A neutral Y vacancy in LiYPo2 [R-3m] (28-atom cell, from the pure elements) was studied in r²SCAN, where its energy of formation equals 5.6 eV.
Within r²SCAN+D3(BJ), a neutral In interstitial in In5Ga3Se7S [P1] (32-atom cell, from the pure elements) (remark: doubtful) is found to have an energy of formation of 1.5 eV.
Within TPSS, a neutral zinc vacancy defect (next to 4 Rh, 3 Si and 4 Zn) in MgRh₂Zn₃Si₂ [P3m1, No. 156] (32-atom cell, chemical potentials of the pure elements) (remark: doubtful: it includes the strain energy of another functional's geometry) is found to have an energy of formation of 1.6 eV.
Within SevenNet-0 (machine-learned potential), a neutral H interstitial in SnGe7Si4 [Pm] (24-atom cell, from the pure elements) is found to have an energy of formation of 0.8 eV.
Neutral interstitial selenium in Sb₂SeTe₂ [Pnma, No. 62] (40-atom cell, chemical potentials of the pure elements) was studied in PBEsol, where its energy of formation equals 0.4 eV.
Within PET-OMat-S (machine-learned potential), a neutral tungsten vacancy defect (next to 2 Mo, 1 Nb and 5 W) in NbW₅Mo₂ [C2/m, No. 12] (24-atom cell, chemical potentials of the pure elements) is found to have an energy of formation of 3.7 eV.
A neutral Ti vacancy in TiNb2Ga4 [I4/mmm] (28-atom cell, from the pure elements) was studied in r²SCAN+SOC, where its energy of formation equals 2.3 eV.
A neutral Lu vacancy in CaLu2O4 [Fd-3m] (28-atom cell, from the pure elements) was studied in r²SCAN+rVV10, where its energy of formation equals 13.9 eV.
A neutral germanium vacancy defect in Cu₇Ge [Fm3̄m, No. 225] (32-atom host supercell, Ge-rich regime) was studied in OFR2 (remark: doubtful: it includes the strain energy of another functional's geometry), where its energy of formation equals 1.3 eV.
A neutral platinum antisite on the hafnium site in Mg₂HfPt₃ [P3̄m1, No. 164] (36-atom cell, chemical potentials of the pure elements) was studied in HSE06 (remark: doubtful: it includes the strain energy of another functional's geometry), where its energy of formation equals 1.8 eV.
Within SOGGA11, a neutral Pt vacancy (site 1 of 5) in Pt5Ag7 [Pm] (36-atom cell, Ag-rich) (remark: doubtful: it includes the strain energy of another functional's geometry) is found to have an energy of formation of 1.4 eV.
Within PBEsol, a neutral Sb-on-S antisite (next to 2 Sb and 1 Y) in K2YSbS4 [P2/m] (32-atom cell, from the pure elements) is found to have an energy of formation of 2.9 eV.